First-principles data

Task: estimate the MACE-MPA-0 (machine-learned potential) result for B2GaIn4Sb7 in No. 44.
Answer: cell volume per atom 29.4 Å^3/atom

Task: estimate the r2SCAN+rVV10 result for ReMo2Te6 in C2/m.
Answer: D_calc 8.161 g/cm3, average nearest-neighbour interatomic distance 2.668 Å, a 15.64 Å, unit-cell parameter b 3.511 Å, lattice parameter c 9.353 Å and lattice parameter β (conventional cell) 115.0 deg

Task: estimate the r2SCAN meta-GGA result for Sn3S in Pmm2.
Answer: cell volume per atom 27.1 Å^3/atom

Task: estimate the GGA-PBEsol result for BiLaMg2O6 in No. 146 (ordered, space group R3, 50% unlike pairs).
Answer: total energy minus that of the R3 configuration in which 100% of pairs are unlike 66.64 meV/atom